Computed values

lanthanum ditelluride (C2/m) | r²SCAN | Te-site bond distance averaged over the first neighbor shell 3.222 angstrom
MgCd2BeTe4 (Pm) | r²SCAN | Te-site bond distance averaged over the first neighbor shell 2.701 angstrom